Computed values

With PBEsol, we obtain for Be₂STe [I4̄2d, No. 122] (remark: without LO-TO splitting) a highest zone-center phonon frequency of 595 cm-1.
With SevenNet-l3i5 (machine-learned potential), we obtain for full-Heusler FeCo₂In (remark: without LO-TO splitting) a highest zone-center phonon frequency of 208 cm-1.
With r2SCAN, we obtain for CaScSb (calcium scandium antimonide) [I4/mmm, No. 139] (remark: without LO-TO splitting) a highest zone-center phonon frequency of 240 cm-1.
With PET-OMAD-S+D3(BJ) (machine-learned potential), we obtain for TiSe2Cl2 [P-1] (remark: without LO-TO splitting) a highest zone-center phonon frequency of 352 cm-1.
With PET-OMat-S (machine-learned potential), we obtain for CdZnGe₂Bi₄ [I4̄, No. 82] (remark: without LO-TO splitting) a highest zone-center phonon frequency of 178 cm-1.
Calculations on FrRbK₂OI₂ [I4mm, No. 107] with PET-MAD-S 1.6 (machine-learned potential) (remark: without LO-TO splitting) yield a highest zone-center phonon frequency of 259 cm-1.
With HSEsol, we obtain for ZrV₂C₂ (zirconium vanadium carbide) [R3̄m, No. 166] (remark: without LO-TO splitting) a highest zone-center phonon frequency of 656 cm-1.
Calculations on CsCd₄Bi₃ intermetallic [P4/mmm, No. 123] with PBEsol (remark: without LO-TO splitting) yield a highest zone-center phonon frequency of 121 cm-1.